First-principles data

We ran HSE06 hybrid DFT on a vacancy–Cl defect pair (VO–ClO) in monoclinic ZrO2 [P21/c, no. 14] (charge +2, spin 1/2, on the O site with 3 Zr at a mean 2.09 Å and the O site with 3 Zr at a mean 2.09 Å, about C1 symmetry, nucleus: Cl with 4 Zr at 2.43 to 3.01 Å and 4 O at 2.70 to 2.77 Å, part of the defect, 3.88 Å from the atom with the most spin) (remark: the isotropic part lacks core polarization; in a test radical the isotropic part was over 25% off the all-electron value) and found that its ³⁵Cl A-tensor eigenvalue with the smallest absolute value is 33.2 MHz, its ³⁵Cl HFC tensor principal component (intermediate in magnitude) is 33.6 MHz and its largest-magnitude principal value of the ³⁵Cl hyperfine tensor is 44.4 MHz.